DFT results

We ran a calculation of effective masses (r2SCAN on HSE06's structure, without spin-orbit coupling) on ordered Ga0.5Al0.5I2 [Pnna] and found that its distance from the electrons' edge to the other spin's is 0.00 eV, its electrons' distance to the next band at their edge is 0.09 eV, its holes' least distance to the next band, among the states near their edge is 0.00 eV, its hole mass in the lightest direction is 3.68 mₑ, its hole mass in the heaviest direction is 10.82 mₑ and its distance from the holes' edge to the other spin's is 0.00 eV. We ran a calculation of effective masses (r2SCAN on HSE06's structure, without spin-orbit coupling) on barium triselenide (BaSe3) [P-421m] and found that its distance from the electrons' edge to the other spin's is 0.00 eV, its electrons' distance to the next band at their edge is 0.33 eV, its holes' least distance to the next band, among the states near their edge is 0.00 eV, its hole mass in the lightest direction is 1.96 mₑ, its hole mass in the heaviest direction is 2.41 mₑ and its distance from the holes' edge to the other spin's is 0.00 eV. When Ca3WO6 [P21/c] is calculated with a calculation of effective masses (r2SCAN on HSE06's structure, without spin-orbit coupling), the distance from the electrons' edge to the other spin's is 0.00 eV, the electrons' distance to the next band at their edge is 0.19 eV, the holes' least distance to the next band, among the states near their edge is 0.00 eV, the hole mass in the lightest direction is 3.19 mₑ, the hole mass in the heaviest direction is 12.46 mₑ and the distance from the holes' edge to the other spin's is 0.00 eV. We ran a calculation of effective masses (r2SCAN on HSE06's structure, without spin-orbit coupling) on ordered CdSe0.875S0.125 [F-43m] and found that its distance from the electrons' edge to the other spin's is 0.00 eV, its electrons' distance to the next band at their edge is 1.74 eV, its holes' least distance to the next band, among the states near their edge is 0.00 eV, its hole mass in the lightest direction is 0.79 mₑ, its hole mass in the heaviest direction is 0.79 mₑ and its distance from the holes' edge to the other spin's is 0.00 eV. We ran a calculation of effective masses (r2SCAN on HSE06+D3's structure, without spin-orbit coupling) on diindium pentatelluride (In2Te5) [C2/c] and found that its distance from the electrons' edge to the other spin's is 0.00 eV, its electrons' distance to the next band at their edge is 0.06 eV, its holes' least distance to the next band, among the states near their edge is 0.00 eV, its hole mass in the lightest direction is 0.31 mₑ, its hole mass in the heaviest direction is 1.74 mₑ and its distance from the holes' edge to the other spin's is 0.00 eV. When PbB2Se4 [Pmna] is calculated with a calculation of effective masses (r2SCAN on HSE06's structure, without spin-orbit coupling), the distance from the electrons' edge to the other spin's is 0.00 eV, the electrons' distance to the next band at their edge is 1.20 eV, the holes' least distance to the next band, among the states near their edge is 0.00 eV, the hole mass in the lightest direction is 0.48 mₑ, the distance from the holes' edge to the other spin's is 0.00 eV and the holes' distance to the next band at their edge is 0.00 eV. When NbBO4 [I41/amd] is calculated with a calculation of effective masses (r2SCAN on HSE06's structure, without spin-orbit coupling), the distance from the electrons' edge to the other spin's is 0.00 eV, the electrons' distance to the next band at their edge is 1.11 eV, the holes' least distance to the next band, among the states near their edge is 0.38 eV, the hole mass in the lightest direction is 1.63 mₑ, the hole mass in the heaviest direction is 3.68 mₑ and the distance from the holes' edge to the other spin's is 0.00 eV. We ran a calculation of effective masses (r2SCAN on HSE06's structure, without spin-orbit coupling) on 8H-silicon carbide and found that its distance from the electrons' edge to the other spin's is 0.00 eV, its electrons' distance to the next band at their edge is 0.21 eV, its holes' least distance to the next band, among the states near their edge is 0.00 eV, its hole mass in the lightest direction is 1.20 mₑ, its hole mass in the heaviest direction is 1.23 mₑ and its distance from the holes' edge to the other spin's is 0.00 eV. Experimentally, SiC (alpha, wurtzite, P63mc) has a hole mass of 1 m_e (300 K). When yavapaiite-type BaGe(PO4)2 is calculated with a calculation of effective masses (r2SCAN on HSE06's structure, without spin-orbit coupling), the distance from the electrons' edge to the other spin's is 0.00 eV, the electrons' distance to the next band at their edge is 1.60 eV, the holes' least distance to the next band, among the states near their edge is 0.09 eV, the hole mass in the lightest direction is 1.28 mₑ, the hole mass in the heaviest direction is 20.88 mₑ and the distance from the holes' edge to the other spin's is 0.00 eV. We ran a calculation of effective masses (r2SCAN on HSE06's structure, without spin-orbit coupling) on ordered In0.5Al0.5P [P-4m2] and found that its distance from the electrons' edge to the other spin's is 0.00 eV, its electrons' distance to the next band at their edge is 0.00 eV, its holes' least distance to the next band, among the states near their edge is 0.00 eV, its hole mass in the lightest direction is 0.44 mₑ, its hole mass in the heaviest direction is 0.56 mₑ and its distance from the holes' edge to the other spin's is 0.00 eV. We ran a calculation of effective masses (r2SCAN on HSE06's structure, without spin-orbit coupling) on Zr3GeO8 [I-42m] and found that its distance from the electrons' edge to the other spin's is 0.00 eV, its electrons' distance to the next band at their edge is 0.16 eV, its holes' least distance to the next band, among the states near their edge is 0.00 eV, its hole mass in the lightest direction is 2.29 mₑ, its hole mass in the heaviest direction is 2.83 mₑ and its distance from the holes' edge to the other spin's is 0.00 eV.